Simulation summary

With r²SCAN, we obtain for a (100)-oriented LaPt2Zn2 surface in I4/mmm, tetragonal (8.0 Å film) a mean nearest-neighbor separation of 2.638 Å, a film thickness measured between the outermost atomic centers of 6.008 Å and a minimum atomic pair distance r_min of 2.533 Å.

Calculations on RhCu2Al3 in P4/mmm with r²SCAN yield an a-axis length of 2.997 Å, a lattice constant c of 8.712 Å, a ρ_calc of 6.597 g/cm^3, a mean nearest-neighbor separation of 2.565 Å and a minimum atomic pair distance r_min of 2.562 Å.

With r²SCAN, we obtain for a (11-20)-oriented RbGaSbH surface in P3m1, trigonal (6.5 Å film) a calculated Eg (direct) of 1.418 eV.

With r²SCAN+rVV10, we obtain for a (010)-oriented NiV2Se4 surface in C2/m, monoclinic (6.7 Å film) a density of states within about 0.2 eV of the Fermi energy of 0.840 states/eV per atom.

Calculations on Ba2SrCaS4 in P2/m, monoclinic with PBEsol yield a calculated widest band gap in the vicinity of the Fermi level of 1.984 eV and a calculated ε(lowest unoccupied) − ε(highest occupied) of 1.984 eV.

With GW (G0W0 from r²SCAN), we obtain for the neutral Se vacancy in KTl2TaSe4 in I-42m, tetragonal (32-atom cell) a calculated widest band gap in the vicinity of the Fermi level of 1.811 eV and a calculated ε(lowest unoccupied) − ε(highest occupied) of 1.131 eV.

Calculations on the (100) surface of MgAg2Cu in I4/mmm (4.0 Å film) with r²SCAN yield a calculated energy gap of 0.0 eV.

With r²SCAN+SOC, we obtain for the (110) surface of Y2CuGa in Fm-3m (7.4 Å film) a density of states within about 0.2 eV of the Fermi energy of 0.622 states/eV per atom.

With r²SCAN+D4, we obtain for Al2In13Ga9Se24 in P31m, trigonal (middle pair) an energy change ΔE on forming the pair from isolated defects of 0.158 eV.

With r²SCAN+D3(BJ), we obtain for Rh substituting for Pt in 1T-PtSe2 in P-3m1 (1 in 9) a substitutional energy of -0.3 eV.

With r²SCAN+D3(BJ)-ATM, we obtain for a sheet of V2CdBr6 in C2/m (1 layer) (remark: not the ground state) a conduction band minimum below the vacuum level of 3.2 eV.

Calculations on a freestanding sheet of TiSn2TaS8 with LDA yield an E_vac − EF of 6.0 eV.

Calculations on Mg-site Mn in MgLaAu4Zn2 in R-3m, rhombohedral (1 in 4) with r²SCAN yield an a-axis length of 4.469 Å, a lattice constant c of 27.01 Å, an average nearest-neighbor distance at the 8-coordinate dopant site of 2.739 Å and a relative change in mean atomic volume of -0.292 %.

With LDA, we obtain for a (100)-oriented Sr2HfSnO6 surface in I4/m, tetragonal (8.5 Å film) (remark: doubtful: it includes the strain energy of another functional's geometry) a surface energy of 1.5 J/m2.

With LDA, we obtain for Ge2SnN4 in R3m, rhombohedral (remark: doubtful: it includes the strain energy of another functional's geometry) a formation energy per atom of -0.2 eV/atom.

With PBEsol, we obtain for the neutral Ta vacancy in Ta2NbN3 in P63/mmc, hexagonal (48-atom cell, from the pure elements) an E_form of 3.1 eV.

Calculations on a (11-20)-oriented LaY2ScIn4 surface in R-3m, rhombohedral (13.1 Å film) with LDA yield a calculated energy gap of 0.0 eV.

With r²SCAN, we obtain for a substitutional Hf dopant (14-fold site) in A15 Cr (1 in 32) a density of states within about 0.4 eV of the Fermi energy of 0.733 states/eV per atom.

Calculations on the (110) surface of Ba3LaAg4 in P4/mmm (5.6 Å film) with MACE-MPA-0 (machine-learned potential) yield a surface energy of 0.4 J/m2.

Calculations on a (101)-oriented TlSe-type TlInTe2 surface in I4/mcm, tetragonal (8.1 Å film) with HSE06 yield a conduction band minimum below the vacuum level of 3.7 eV.

With LAK, we obtain for the (100) surface of Rb2CaSn2Se4 in C2/m (7.7 Å film) (remark: doubtful: it includes the strain energy of another functional's geometry) a surface energy of 0.1 J/m2.

Calculations on MnPdPt4 in C2/m, monoclinic with r²SCAN (remark: not the ground state) yield a bulk modulus of 221 GPa.

Calculations on the (110) surface of Ti5Co3Al2 in P4/mmm (6.1 Å film) with EAM (force field) yield a surface energy of 1.5 J/m2.

Calculations on Se-site Cl in a sheet of GaSe (1 in 18) with r²SCAN (remark: doubtful) yield an E_vac − EF of 3.6 eV.

Calculations on the (100) surface of AgIn4 in I4/m (10.3 Å film) with PET-OMAD-S (machine-learned potential) yield a surface energy of 0.5 J/m2.

Calculations on a neutral La vacancy in La2Rh4Ge3Si in P-4m2 (30-atom cell) with PBEsol yield a density of states within about 0.4 eV of the Fermi energy of 0.576 states/eV per atom.

Calculations on a (10-10)-oriented film of Zr6CuAs2 (about 13 Å thick (on the ordered crystal's own axes)) with HSE06 yield a calculated energy gap of 0.0 eV.

With r²SCAN, we obtain for a (001)-oriented Ag4Si surface in P-421c, tetragonal (8.6 Å film) an E_vac − EF of 4.2 eV.

With r²SCAN, we obtain for a (010)-oriented LaPd2Sn2 surface in C2/m, monoclinic (6.8 Å film) an E_vac − EF of 4.0 eV.

Calculations on Y3ZnGa2 in P4/mmm, tetragonal with r²SCAN (remark: doubtful) yield a density of states within about 0.2 eV of the Fermi energy of 0.456 states/eV per atom.

With r²SCAN, we obtain for Al-site Ga (5-fold site) in LaCoAl6 in P4/mmm, tetragonal (1 in 24) a substitutional energy of -0.6 eV.

Calculations on a neutral Al vacancy (site 1 of 2) in GaAl2BAs4 in R3m (32-atom cell, from the pure elements) with LDA (remark: doubtful: it includes the strain energy of another functional's geometry) yield an E_form of 3.6 eV.